First-principles data

D022 NbAl3 (I4/mmm), Mg substituting for Nb, 1 in 9 | HSE06 | electronic DOS in a window of about ±0.4 eV centered on the Fermi energy: 0.146 states/eV per atom
Ge3Si (Pmma), As substituting for Ge (site 1 of 3), 1 in 24 | LDA (remark: doubtful: it includes the strain energy of another functional's geometry) | substitution energy: 0.53 eV
ordered Ta0.75Nb0.25 (P4/mmm), neutral vacant Ta site (next to 8 Ta), cell size N_atoms = 32 | GGA-PBEsol | electronic DOS in a window of about ±0.4 eV centered on the Fermi energy: 1.248 states/eV per atom
Sc4SnS3 (Cmmm) | LDA | electronic DOS in a window of about ±0.4 eV centered on the Fermi energy: 0.477 states/eV per atom
ordered Ga0.25Al0.75P0.5Sb0.5 (Cm) | PET-OMat-S (machine-learned potential) | average volume per atom: 25.2 Å^3/atom
TiPSe, (001) surface slab, ca. 12 Å thick, in the ordered crystal's own setting, outermost Se sites occupied by Te | GGA-PBEsol | work function Φ: 4.83 eV
AuCu4Ag2In2 (C2/m) | LDA | electronic DOS in a window of about ±0.4 eV centered on the Fermi energy: 0.270 states/eV per atom
In6AsP5 (P31m) | LDA (remark: doubtful: it includes the strain energy of another functional's geometry) | ΔEf: -0.20 eV per atom
Ta2VO6 (P-31m), neutral H in an interstitial position, cell size N_atoms = 27 | M05 | calculated largest spacing between adjacent energy levels near the Fermi level: 2.275 eV | calculated HOMO-LUMO energy gap ΔEHL: 2.275 eV | net spin magnetization integrated over the cell: 8 Bohr magnetons | highest spin moment of any atom: 2.557 Bohr magnetons
ZrS2Br2 (C2/m) | r2SCAN+D3(BJ) | average volume per atom: 26.4 Å^3/atom
La3ZnIn2 (11-20) surface (P-3m1), 8.1 Å thick film | LDA | work function Φ: 3.55 eV
ordered Cs0.5Rb0.5Br0.5I0.5 (P4/mmm), S atom occupying a Br lattice site, site fraction 1/8 | LAK | net spin magnetization integrated over the cell: 1 Bohr magnetons | highest spin moment of any atom: 0.527 Bohr magnetons
Rb2Sr4Bi2O9F (Cm), far pair | TPSSh (remark: doubtful) | calculated largest spacing between adjacent energy levels near the Fermi level: 1.284 eV
LaZr15Si8 (Imm2) | r2SCAN+SOC | electronic DOS in a window of about ±0.4 eV centered on the Fermi energy: 0.607 states/eV per atom
ordered PtSSe0.5Te0.5 (Cm), neutral Se antisite on the Te site (site 2 of 2), cell size N_atoms = 36 | r²SCAN (remark: doubtful: the average over energy may be far from the value at the Fermi level itself, and can even change the other way) | electronic DOS in a window of about ±0.4 eV centered on the Fermi energy: 0.162 states/eV per atom
VWTaC3 (P3m1) | PET-OMAD-S (machine-learned potential) (remark: without LO-TO splitting) | top zone-centre optical mode: 691 cm-1
VH4O2Cl2 (C2/m) | AM05 (remark: not the ground state) | average volume per atom: 12.6 Å^3/atom
Cs3AgF4 (100) surface (Immm), 6.0 Å thick film | r²SCAN | electron affinity: 1.48 eV
In2Al3GaP6 (Cm) | r²SCAN (remark: doubtful) | directionally averaged hole effective mass (harmonic mean): 0.328 m0
WSb2S (C2/m) | PET-OMat-S (machine-learned potential) | average volume per atom: 25.1 Å^3/atom
Na2TeF6 (P312) | WC | average volume per atom: 15.7 Å^3/atom
FeAl6 (Cmcm), Ge substituting for Al (site 2 of 3), 1 in 24 | LDA (remark: doubtful: it includes the strain energy of another functional's geometry) | substitution energy: 0.57 eV
ordered Mg0.125Zn0.875O (Cm), neutral vacant O site (site 8 of 8), relative to the pure elements, supercell of 32 atoms | r2SCAN+rVV10 | formation energy E_f: 4.28 eV
ordered LaGa0.5Al2.5 (010) surface (Amm2), 9.9 Å thick film | HSEsol+SOC (remark: doubtful: it includes the strain energy of another functional's geometry) | surface energy per unit area: 1.29 J/m2
Ca2ZnO3 (Cmc21), (100) surface, 11.2 Å film | LDA (remark: doubtful: it includes the strain energy of another functional's geometry) | surface energy per unit area: 0.99 J/m2
Hf2Cu2Ga (P4/mbm) | r2SCAN+SOC | electronic DOS in a window of about ±0.4 eV centered on the Fermi energy: 0.541 states/eV per atom
chalcopyrite AgAlS2 (I-42d), Sc substituting for Al, 10% Sc | r2SCANh | calculated largest spacing between adjacent energy levels near the Fermi level: 3.219 eV | calculated HOMO-LUMO energy gap ΔEHL: 3.219 eV [measured: undoped AgAlS2 (chalcopyrite, I-42d): band gap = 3.13 eV]
Ba3SiO (Imma), neutral vacant Si site, cell size N_atoms = 30 | GGA-PBEsol (remark: doubtful: the moment doesn't fit the electron count, so bands are partly filled on this k-mesh) | net spin magnetization integrated over the cell: 0.701 Bohr magnetons | highest spin moment of any atom: 0.037 Bohr magnetons
ordered Ag3Ta0.5Nb0.5Te4 (P-4m2), Ni atom occupying an Ag lattice site (site 1 of 3), site fraction 1/12 | DSH (remark: doubtful) | calculated largest spacing between adjacent energy levels near the Fermi level: 2.146 eV | calculated HOMO-LUMO energy gap ΔEHL: 2.146 eV
WSTe (R3m), sheet, 4 layers | GW (G0W0 from r2SCAN) | calculated minimum direct band gap: 2.164 eV
Na2OsRuF12 (C2) | SevenNet-0 (machine-learned potential) | ΔEf: -2.05 eV per atom
dibarium silicide (Pnma) | PET-OMat-S (machine-learned potential) | average volume per atom: 39.1 Å^3/atom